Calculated properties

crystal	space group	functional	Re ε_r at 633 nm wavelength	absorptive part ε_2 of the complex permittivity for 633 nm light
Mg3Pt4In4	Immm, orthorhombic	r²SCAN	-14	16
FeCoAlSi	Pmmm	r²SCAN	4.9	17
BiIn2S4	Imma, orthorhombic	r²SCAN+rVV10	6.8	2.4
Ta2C	Pnnm, orthorhombic	r²SCAN	4.7	20